| Crystal | Symmetry | System | Functional | Remark | Result |
|---|---|---|---|---|---|
| amorphous HfO2 with 6.7×10¹⁴ OH/cm² | - | reaction [C4H4N]* + Hf(NMe2)4 → NMe2* + [C4H4N]Hf(NMe2)3 (Hf(NMe2)4 = tetrakis(dimethylamido)hafnium) at a full inhibitor layer of pyrrole (bound by pyrrole + OH* → C4H4N* + H2O; 3.3 per nm²), less one molecule per cell,, slab cell with a surface area of 1.19 nm² | r2SCAN+rVV10 | not checked against measurements; one patch of a glass that a learned potential made | reaction energy (from the separated reactants to the adsorbed products) -0.74 eV; reaction energy (from the separated reactants to the separated products) -0.02 eV |
| Cu2O(100) with 5.6 bridging OH per nm² (a model of copper's native oxide) | - | MoF6 adsorbed, 1.43 nm² cell, gas at 10 Pa | transition-state theory on rev-vdW-DF2//r2SCAN+rVV10 | not checked against measurements; a structure isn't fully relaxed; an electron probably moves on adsorption; the adsorbed molecule is an ion | log10 of the equilibrium fractional coverage by the intact molecule, ignoring reactions (250 °C) -0.8 |
| gas-phase ion-pair formation e⁻ + SiH2(OSiMe3) → SiH(OSiMe3)⁺ + H⁻ + e⁻ | - | - | ωB97M-V//ωB97X-D3(BJ) | not checked against measurements | thermochemical threshold energy at 0 K 9.49 eV |
| amorphous indium gallium oxide with an atomic In:Ga ratio of 1:2 | - | O atom (bonded to 3 Ga; 2.39 Å from the defect) at an O vacancy holding one H (charge -1; as H on metal; the missing O was bonded to 2 In and 2 Ga; nearest metals Ga at 1.9 Å, Ga at 2.4 Å, In at 2.5 Å, In at 2.6 Å and In at 2.7 Å) | r²SCAN | not checked against measurements; a learned potential made the glass; metals trap two of the electrons, and in HSE06 such forms are almost never as stable as charge +1; without the cell's charged background, about 0.2 eV higher per unit of positive charge; with the core hole its sign may differ | initial-state O 1s binding-energy shift (relative to its element's mean in the defect-free film) 0.02 eV; initial-state O 1s binding-energy shift (relative to the same atom without the defect) -0.23 eV |
| β-Si3N4(0001) terminated with 6.0 NH2 and 6.0 NH groups per nm² | - | reaction N-H* + WCl5 → N-WCl4* + HCl (first ligand exchange), lateral cell area of 1.50 nm² | HSE06-D3(BJ)//r2SCAN+rVV10 | not checked against measurements; other bonds change too | reaction energy (from the separated reactants to the separated products) -2.11 eV |
| ZrNi2Si2 | #139 | single-crystalline, specularity parameter p = 0, average over crystal orientations | RPBE + a Boltzmann size-effect model | not checked against measurements; its bulk resistivity comes from a calculation that missed its lab check | thin-film resistivity at 295 K (5 nm thick) 25.0 μΩ cm; thin-film resistivity at 295 K (10 nm thick) 19.7 μΩ cm; thin-film resistivity at 295 K (20 nm thick) 17.0 μΩ cm; thin-film resistivity at 295 K (50 nm thick) 15.4 μΩ cm |
| formation of MoCl4* and NH3* from Mo(NH3)Cl4* on the Mo/N-terminated (001) facet of β-phase Mo2N | - | - | harmonic transition-state theory on rev-vdW-DF2 | this method missed its lab check on barriers; the program warned about an electronic state; only an estimate, as no saddle converged | log10 of the backward rate constant in s⁻¹ (300 °C, per site at unit coverages) 3.2 |
| the aqueous cleavage of the Si-N bond of Si(NH2)2F-NHSiH3 (a cluster model of silicon nitride) by F⁻ | - | 1 further explicit water, etchant at 1 mol/L, associative path | ωB97M-V/SMD//B3LYP-D4 | this method missed its lab check; with so few waters the separated reactants lie too high, so the etchant seems too reactive | Gibbs energy of the reactant complex relative to the separated reactants (25 °C) 12.3 kJ/mol; Gibbs energy of the first transition state relative to the separated reactants (Si-F forms, 25 °C) 24.3 kJ/mol; Gibbs energy of the intermediate relative to the separated reactants (adduct, 25 °C) -26.1 kJ/mol; Gibbs energy of the second transition state relative to the separated reactants (Si-N breaks and H transfer, 25 °C) 59.8 kJ/mol; Gibbs energy of the product complex relative to the separated reactants (25 °C) -43.7 kJ/mol |
| HfBr4 adsorbed on Si-terminated HfSi(210) (axes b < c < a) | - | - | r2SCAN+rVV10//rev-vdW-DF2 | the same calculation in rev-vdW-DF2 missed its lab check | adsorption energy (negative if bound) -2.97 eV; formation energy (against Hf(s), HBr(g) and H2(g)) -8.83 eV |
| decomposition of adsorbed Al(iPr-amd)(C2H5)2 to adsorbed Al(C2H5)2 and adsorbed N,N'-diisopropylacetamidinate on the CoAl(110) surface terminated by both aluminum and cobalt | - | iPr-amd: N,N'-diisopropylacetamidinate | harmonic transition-state theory on r2SCAN+rVV10//rev-vdW-DF2 | the same calculation in rev-vdW-DF2 missed its lab check on barriers; the slab's lower magnetic state isn't used | log10 of the forward rate constant in s⁻¹ (200 °C) 12.5; log10 of the forward rate constant in s⁻¹ (300 °C) 12.6; log10 of the forward rate constant in s⁻¹ (400 °C) 12.7; log10 of the backward rate constant in s⁻¹ (300 °C, per site at unit coverages) 7.1; log10 of the reaction probability per collision from the gas (300 °C) 0.0 |
| neutral Y atom interacting with a neutral Lu atom in vacuum | - | for the lowest state found, signed by the polarity of the lutetium end | scalar-relativistic r2SCAN | - | dipole moment (0.8 Å apart) -1.60 D; dipole moment (0.9 Å apart) -1.29 D; dipole moment (1 Å apart) 0.03 D; dipole moment (1.1 Å apart) -0.16 D; dipole moment (1.2 Å apart) -0.40 D; dipole moment (1.3 Å apart) -0.53 D |
| polar orthorhombic (Pca21) Hf0.25Zr0.75O2 with Ge on 6.25% of the cation sites | - | zero external stress, random alloy modelled by one Zr23Hf7Ge2O64 SQS | HSE06 | not checked against measurements | calculated band gap (counting any defect levels) 5.58 eV |
| amorphous SiO2 with 4.1×10¹⁴ OH/cm² | - | reaction O-H* + Mo(NMe2)4 → O-Mo(NMe2)3* + HNMe2 (Mo(NMe2)4 = tetrakis(dimethylamido)molybdenum), cell footprint 1.45 nm², gas pressure set to 10 Pa | transition-state theory on HSE06-D3(BJ)//r2SCAN+rVV10 | r2SCAN+rVV10 missed its lab check on sticking probabilities; an upper limit; no saddle was found; one patch of a glass that a learned potential made; the slab has a lower form | log10 of the reaction probability per collision (250 °C) 0.0 |
| Hf site occupied by Si in a stack of amorphous HfO2 between two TiN(001) contacts with an extra 5.2 O per nm² | - | 3.1 Å from the electrode's outer plane at interface 1, in the amorphous HfO2, at a site bonded to 1 N + 7 O, 8.6×10¹³ per cm² | PBEsol | one site in one model; the defect moves or rebonds away from this site | number of Bader electrons that the electrode gains from the defect -0.04; Bader charge of the Si atom 3.21 e |
| bare Ru(0001) versus amorphous TiO2 with 4.1 OH per nm² | - | initial uptake of tricarbonyl(trimethylenemethane)ruthenium after the inhibitor butanal (100 Pa; a full layer wherever it stays), precursor at 10 Pa | transition-state theory on r2SCAN+rVV10 (no better than guessing on published processes) | this method missed its lab check on sticking probabilities; first steps on ideal surfaces, not a film's selectivity; one patch of a glass that a learned potential made; this approach missed its lab check on selectivity; uptake on Ru(0001) may be too high; uptake on TiO2 is rough | log10 of the uptake rate on Ru(0001) over that on TiO2 (150 °C) -1.8; log10 of the uptake rate on Ru(0001) over that on TiO2 (250 °C) -1.4 |
| 4H-silicon carbide | - | substitutional Cr impurity at the C site (Cr_C), off-site Cr_C(k) center in the 4H lattice, similar to a vacancy-interstitial complex, q = +1, spin state 2S = 3 | PBEsol | from a small supercell, whose images affect the defect strongly | distance from Cr to Si (the 3rd nearest Si among the neighbors of Cr and of its starting site) 2.20 Å; stretching force constant between Cr and Si (the 3rd nearest Si among the neighbors of Cr and of its starting site) 12.3 eV/Å²; distance from Cr to Si (the 4th nearest Si among the neighbors of Cr and of its starting site) 3.13 Å; stretching force constant between Cr and Si (the 4th nearest Si among the neighbors of Cr and of its starting site) -2.1 eV/Å² |